First-principles data

DFT (PBEsol) gives ScPb2TaO6 in Pmm2, orthorhombic a mean atomic volume of 14 Å3/atom.